Computed values

| Formula | Space group | Method | Result |
|---|---|---|---|
| triclinic Mn2MgCuBa2F14 | P-1, triclinic | r²SCAN+U shifted to the HSE06 gap | n at 589 nm along the indicatrix axis 27° from the crystallographic c axis 1.55; n(589 nm) at 8° from the a axis 1.57; n(589 nm) at 37° from the b axis 1.59 |
| hexagonal ZnBaOSe | P63mc, hexagonal | r²SCAN shifted to the HSE06 gap | ordinary-ray index of refraction at a wavelength of 589 nm 2.39; refractive index at 589 nm for light polarized along c 2.12 |
| tetragonal CdCu2GeSe4 | - | r²SCAN shifted to the HSE06 gap | ordinary-ray index of refraction at a wavelength of 589 nm 3.54; refractive index at 589 nm for light polarized along c 3.74 |
| Ag2BeSiS4 | I-4 | r²SCAN shifted to the HSE06 gap | ordinary-ray index of refraction at a wavelength of 589 nm 2.51; refractive index at 589 nm for light polarized along c 2.43 |
| triclinic MoTbO4Br | P-1, triclinic | r²SCAN shifted to the HSE06 gap | n(589 nm) at 5° from the b axis 1.99; n(589 nm) at 13° from the a axis 2.11; n(589 nm) nearly ⊥ ab 2.14 |
| RbSrBr2Cl | Cmcm | r²SCAN+rVV10 shifted to the HSE06 gap | refractive index for 589 nm light polarised parallel to the a-axis 1.72; refractive index n along [010] at λ = 589 nm 1.71; refractive index at 589 nm for light polarized along c 1.69 |
| monoclinic AlInMg2F8 | C2/m, monoclinic | r²SCAN shifted to the HSE06 gap | n at 589 nm along the indicatrix axis 35° from the crystallographic c axis 1.55; n(589 nm) at 53° from the a axis 1.58; refractive index n along [010] at λ = 589 nm 1.64 |
| monoclinic PaCa2Cs3O6 | C2/m, monoclinic | r²SCAN shifted to the HSE06 gap | refractive index at 589 nm normal to the ab plane 1.90; refractive index for 589 nm light polarised parallel to the a-axis 1.93; refractive index n along [010] at λ = 589 nm 1.93 |
| triclinic Sc2SiO7C | P-1, triclinic | r²SCAN shifted to the HSE06 gap | n(589 nm) at 20° from the b axis 1.82; n at 589 nm along the indicatrix axis 23° from the crystallographic c axis 1.90; refractive index at 589 nm nearly normal to the bc plane 1.92 |
| monoclinic TiLa4O4Se4 | C2/m, monoclinic | r²SCAN shifted to the HSE06 gap | refractive index at 589 nm for light polarized along c 2.46; index of refraction for 589 nm light polarized perpendicular to the bc-plane 2.55; refractive index n along [010] at λ = 589 nm 3.82 |
| monoclinic V2Cs4S7 | C2/m, monoclinic | r²SCAN+rVV10 shifted to the HSE06 gap | n(589 nm) at 17° from the a axis 2.63; refractive index n along [010] at λ = 589 nm 2.86; n at 589 nm along the indicatrix axis 35° from the crystallographic c axis 3.50 |
| rhombohedral V3LiCs2F12 | R-3, rhombohedral | r²SCAN+U shifted to the HSE06 gap | ordinary-ray index of refraction at a wavelength of 589 nm 1.53; refractive index at 589 nm for light polarized along c 1.57 |